Computed values

Q: What does ωB97X-D3(BJ) give for gaseous InMe3(NHMe2)⁺ (doublet, cation of: (dimethylamine)trimethylindium)?
A: The Hirshfeld charge of the indium atom is 0.62 e, the least positive Hirshfeld charge on one methyl ligand is -0.09 e, the most positive sum of stockholder (Hirshfeld) atomic charges over one methyl ligand is 0.19 e, the Hirshfeld charge on the dimethylamine ligand is 0.37 e, the In Hirshfeld spin population is 0.12 and the min. Hirshfeld spin on one Me ligand is 0.04.

Task: estimate the ωB97X-D3(BJ) result for gaseous In(NH2)3⁺ (doublet, cation of: triamidoindium).
Answer: Hirshfeld charge of the indium atom 0.87 e, lowest Hirshfeld charge on a single amido ligand -0.10 e, highest charge on a coordinated NH₂ group from Hirshfeld population analysis 0.32 e, In Hirshfeld spin population 0.02, min. Hirshfeld spin pop., single NH2 ligand 0.01 and maximum integrated Hirshfeld spin density on one amido group 0.96

Q: What does ωB97X-D3(BJ) give for gaseous In(EtCp)Me2⁺ (doublet, rearranged, cation of: (ethylcyclopentadienyl)dimethylindium)?
A: The Hirshfeld charge of the indium atom is 0.67 e and the In Hirshfeld spin population is 0.02.

Q: What does ωB97X-D3(BJ) give for gaseous InCl2(AsH3)⁻ (singlet, anion of: (arsine)dichloroindium)?
A: The Hirshfeld charge of the indium atom is 0.03 e, the lowest Hirshfeld (stockholder) charge at any one chlorine centre is -0.49 e, the maximum Hirshfeld partial charge among the Cl atoms is -0.48 e and the Hirshfeld charge on the arsine ligand is -0.06 e.

Q: What does ωB97X-D3(BJ) give for gaseous InCl2(NH3)⁻ (singlet, anion of: amminedichloroindium)?
A: The Hirshfeld charge of the indium atom is 0.02 e, the net charge on each Cl atom from Hirshfeld population analysis is -0.52 e and the partial charge carried by the NH₃ ligand in the Hirshfeld scheme is 0.02 e.

Task: estimate the ωB97X-D3(BJ) result for gaseous InMe2(NMe2)⁺ (doublet, cation of: (dimethylamido)dimethylindium).
Answer: Hirshfeld charge of the indium atom 0.75 e, Hirshfeld charge per methyl ligand -0.06 e, dimethylamido ligand charge (Hirshfeld) 0.37 e, In Hirshfeld spin population 0.03, Hirshfeld spin population on each methyl ligand 0 and sum of Hirshfeld atomic spin populations over the dimethylamido ligand 0.98

Q: What does ωB97X-D3(BJ) give for gaseous InCl2(NiPr2) (name: dichloro(diisopropylamido)indium)?
A: The Hirshfeld charge of the indium atom is 0.62 e, the net charge on each Cl atom from Hirshfeld population analysis is -0.26 e and the Hirshfeld charge on the diisopropylamido ligand is -0.10 e.

Q: What does ωB97X-D3(BJ) give for gaseous InF3(PMe3)⁺ (doublet, in loosely held pieces, cation of: trifluoro(trimethylphosphine)indium)?
A: The Hirshfeld charge of the indium atom is 1.02 e, the lowest Hirshfeld (stockholder) charge at any one fluorine centre is -0.31 e, the maximum Hirshfeld partial charge among the F atoms is -0.28 e, the In Hirshfeld spin population is 0.01, the lowest Hirshfeld spin population on a single F atom is 0.00 and the maximum Hirshfeld N_α − N_β on one F atom is 0.03.

Q: What does ωB97X-D3(BJ) give for gaseous In(iPr-fmd)2⁺ (singlet, cation of: bis(N,N'-diisopropylformamidinato)indium)?
A: The Hirshfeld charge of the indium atom is 0.74 e and the Hirshfeld charge on each N,N'-diisopropylformamidinato ligand is 0.13 e.

Task: estimate the ωB97X-D3(BJ) result for gaseous In(O2CH)⁺ (doublet, cation of: (formato)indium).
Answer: Hirshfeld charge of the indium atom 1.04 e, Hirshfeld charge on the formato ligand -0.04 e, In Hirshfeld spin population 0.71 and Hirshfeld spin population on the formato ligand 0.29

Q: What does ωB97X-D3(BJ) give for gaseous InMe2(NEt2)⁺ (doublet, cation of: (diethylamido)dimethylindium)?
A: The Hirshfeld charge of the indium atom is 0.68 e, the Hirshfeld charge per methyl ligand is -0.07 e, the Hirshfeld partial charge on the diethylamino group is 0.47 e, the In Hirshfeld spin population is 0.01, the Hirshfeld spin population on each methyl ligand is 0.01 and the Hirshfeld spin population on the NEt2 ligand is 0.96.

Task: estimate the ωB97X-D3(BJ) result for gaseous InCl2Br⁻ (doublet, anion of: bromodichloroindium).
Answer: Hirshfeld charge of the indium atom 0.23 e, net charge on each Cl atom from Hirshfeld population analysis -0.41 e, Hirshfeld charge of the bromine atom -0.40 e, In Hirshfeld spin population 0.67, Hirshfeld spin on each Cl 0.10 and Br Hirshfeld spin population 0.13